Computed values

r2SCAN meta-GGA run on tetragonal La₃In₄Ge in I4/mcm, no. 140, dilute Ga impurity (remark: it replaces Ge; with a chemical potential of -0.89 eV for the replaced atom) finished: enthalpy of dissolution of the solute from its elemental form = -0.56 eV
HSE06 hybrid DFT run on diamond-cubic Ge in Fd-3m, Bi on Ge's site next to S on Ge's site finished: E_bind (> 0 is attractive) for (Bi_{Ge}-S_{Ge})[+] formed from Bi_{Ge}[+] + S_{Ge}[0] = 1.24 eV, E_bind (> 0 is attractive) for (Bi_{Ge}-S_{Ge})[-] formed from Bi_{Ge}[+] + S_{Ge}[0] + 2 e⁻ = 1.35 eV
r2SCAN meta-GGA run on cubic PtIn₂ in Fm3̄m, no. 225, (100) face, top layer half a layer of In, then Pt finished: work function Φ = 3.92 eV
r²SCAN+U run on triclinic MnSnF₄ in P1̄, no. 2, (001) face, top layer Sn, then 2 F finished: direction-averaged surface stress (tensile positive) = -0.3 N/m
r²SCAN+rVV10 with HSE06 band edges run on monoclinic Cu₂HgSiTe₂Se₂ in C2, no. 5, magnesium-for-copper substitution, in the growth that favours it most finished: ΔEf(q = +1) with the Fermi energy at the VBM = 0.48 eV, ΔEf(q = 0) with the Fermi energy at the VBM = 1.31 eV
r²SCAN+U run on monoclinic Sr₂TiMoO₆ in C2/m, no. 12, (110) face, top layer O, then SrO, from the bulk band edges finished: electron affinity χ = 3.14 eV
r2SCAN meta-GGA run on orthorhombic Sc₆Ru₅Si in Cmmm, no. 65, (001) face, top layer half a layer of Ru₂Si, then 3 Sc finished: direction-averaged surface stress (tensile positive) = 0.8 N/m
r²SCAN+rVV10 run on rhombohedral Sc₂CF₂ in R3̄m, no. 166, (0001) face, top layer F, then Sc finished: γ_surf = 0.14 J m-2